With HSE06 on r2SCAN geometries, we obtain for an In atom (bonded to 4 O and 1 H; to 5 O without the defect; 2.17 Å from the defect) at interstitial H (charge -1; as H on metal; nearest metals Zn at 1.7 Å, In at 2.2 Å, In at 2.4 Å, Zn at 3.1 Å and In at 3.1 Å) in indium zinc oxide (amorphous, 5 In per 1 Zn) (remark: such values missed their lab check, which had only other elements; a learned potential made the glass; usually not the lowest form at this charge; includes a lasting rearrangement of the glass) a QCC C_Q for In-115 of 201 MHz.
Calculations on an In atom (bonded to 5 O at 2.01 to 2.21 Å) in indium zinc oxide (amorphous, 2 In per 1 Zn) (melt-quench model no. 8, without defects) with LAK on r2SCAN geometries (remark: such values missed their lab check, which had only other elements; a learned potential made the glass) yield a QCC C_Q for In-115 of 380 MHz.
With r2SCAN, we obtain for an In atom (bonded to 6 O; 2.73 Å from the defect) at interstitial H (charge -1; as a hydroxyl; nearest metals In at 2.5 Å, In at 2.6 Å, In at 2.7 Å, Ga at 2.8 Å and Ga at 3.1 Å) in indium gallium oxide (amorphous, 2 In per 1 Ga) (remark: such values missed their lab check, which had only other elements; a learned potential made the glass; metals trap two of the electrons, and in HSE06 such forms are almost never as stable as charge +1; includes a lasting rearrangement of the glass) a QCC C_Q for In-115 of 201 MHz and an asymmetry parameter of the nuclear quadrupole interaction of 0.72.
Calculations on an In atom (bonded to 6 O at 2.09 to 2.43 Å) in amorphous oxide with a metal composition of In:Ga:Zn = 3:2:1 (melt-quench model no. 3, without defects) with LAK on r2SCAN geometries (remark: such values missed their lab check, which had only other elements; a learned potential made the glass; the sign means little, as η is near 1) yield a QCC C_Q for In-115 of 252 MHz.